AMSET without the carriers' screening of phonons (r2SCAN's bands fitted to HSE06's, with spin-orbit coupling) run on Na2SiS3 [Cmc21] finished: AMSET-calculated electron mobility μ_e at 600 K = 3 cm²/Vs, maximum n-type power factor at 600 K (AMSET) = 4.0 μW/(cm K²), thermoelectric power from AMSET for 10¹⁹ electrons/cm³ at 600 K = -472 μV/K, peak dimensionless figure of merit for electron carriers at 600 K with an assumed phonon thermal conductivity κ_ph = 0.22, electron mobility μ_e at 600 K along the second-highest-mobility axis (AMSET) = 3 cm²/Vs, inverse electron lifetime due to polar phonons in the impurity-free crystal at 600 K = 481.1 per ps
hybrid DFT (HSE06) run on orthorhombic CdMg2Te3 [Cmc21] finished: computed smallest direct gap = 2.71 eV
Meep, on r2SCAN with the gap of HSE06 run on monoclinic BGa7N8 [Cm] finished: wire-grid PER at 248 nm = 6.1 dB, WGP transmittance at 248 nm = 81 %
hybrid DFT (HSE06) run on monoclinic As2CuGa3Te2 [C2] finished: computed band gap = 0.9 eV
linear response in r2SCAN run on cubic Al2Pd [Fm-3m] finished: dimensionless e-ph coupling constant = 0.42
DFT-PBEsol run on tetragonal N2ThY [P4/mmm] finished: ρ(300 K) = 12 uOhm cm
derived from Berry phases for the Born charges (r2SCAN+U) run on orthorhombic Gd4Mo4O11 [Pbam] finished: largest principal Born effective charge of Mo = 3.51 e
DFT (r2SCAN) run on orthorhombic Ag3Al2K [Cmcm] finished: λ⟨ω²⟩ (r2SCAN) = 104 meV², r2SCAN logarithmically averaged phonon energy ħω_log = 14.8 meV
DFT (r2SCAN) run on trigonal As2Ga2Te5 [P-3m1] finished: intermediate-to-maximum principal plasma frequency ratio = 1, fraction of incident solar radiation absorbed by a flat surface = 31 %, light transmittance τ_v of a layer of thickness 10 nm under daylight illumination = 13 %, plasmonic FOM (−Re ε/Im ε) at 633 nm = 0.39, spectral reflectance at 633 nm = 69 %, difference in reflectivity between polarization directions at a wavelength of 633 nm = 4 points
an optimally tuned hybrid (PBE-based) run on Cu2MgSnTe4 [I-42m] finished: tuned SR EXX fraction = 32.7 %, spread Ω of the Wannier function used in the optimal tuning = 3.01 Å²
DFT (r2SCAN) run on monoclinic Ho3Se6Sr2 [C2/m] finished: ρ(300 K) = 37 uOhm cm
strained cells' stresses (r2SCAN+rVV10) run on BeP2 [C2/c] finished: longitudinal elastic constant c_l (input to AMSET) = 200 GPa
r2SCAN+U run on monoclinic O9V3Y2 [P21] finished: site magnetic moment (max.) = 0.82 μ_B, saturation magnetic polarisation J_s = 0.22 T, min(E_non-FM) − E_FM = 2 meV per magnetic atom
r2SCAN+rVV10 run on triclinic Ba3NbO6 [P1] (remark: the magnetic order is undecided) finished: site magnetic moment (max.) = 0.52 μ_B, saturation magnetic polarisation J_s = 0.07 T, min(E_non-FM) − E_FM = 1 meV per magnetic atom
DFT (r2SCAN) run on triclinic NiO10Te2V2 [P-1] finished: G = 55 GPa, tensile modulus = 130 GPa
DFT (r2SCAN) run on Li2W2O7 [P-1] finished: incompressibility = 64 GPa
r2SCAN+rVV10 run on monoclinic O4WZn finished: incompressibility = 169 GPa [measured: bulk modulus 145 GPa (wolframite)]
r2SCAN with the coupling to phonons run on orthorhombic CuGe2La [Cmcm] finished: Sommerfeld constant from r2SCAN with any spin-orbit coupling correction included = 3.61 mJ/(mol K²)
r2SCAN, from the Fermi surface run on LuPd2Si [Pnma] finished: mean free-carrier plasma frequency ω_pl = 2.66 eV
ensemble Monte Carlo (on r2SCAN's valleys corrected by HSE06, with an input set by hand) run on InNbO4 [P2/c], bands: hse06, direction: fastest, kelvin: 300, field: 300, length: 50, height: 0.6 (remark: with an input chosen by hand, with couplings borrowed from higher states) finished: Monte Carlo electron mobility along the field = 38 cm²/Vs
DFT (r2SCAN) run on trigonal GaTc2Zr3 [P-3m1] finished: net magnetization = 0.0 μB per atom
r2SCAN+rVV10 run on rhombohedral AsLiSn [R-3m] finished: current spin polarisation (positive for majority spin) = 0.00 %, r.m.s. velocity on the Fermi surface = 2.53 10⁵ m/s, minimum plasma energy ħω_p over all directions = 0.43 eV, ρ × λ = 547.0 10⁻¹⁶ Ω m², minimum ρλ over the transport axes = 508.2 10⁻¹⁶ Ω m², resistivity times electron mean free path along the axis where the product is largest = 645.6 10⁻¹⁶ Ω m²
r2SCAN+rVV10 run on monoclinic Ba2Bi2O5 [P21/c] finished: maximum M_2 (longitudinal acoustic mode) = 26.04 10⁻¹⁵ s³/kg, max. Brillouin FOM (n⁷p²/ρv) = 530.6 10⁻⁹ m² s/kg, pressure coefficient of the mean refractive index = 14.88 10⁻³ per GPa, largest stress-optical coefficient = 15.5 per TPa
DFT (r2SCAN) run on orthorhombic GaPd2 [Pnma], (100)-oriented surface finished: surface energy per unit area = 1.5 J m-2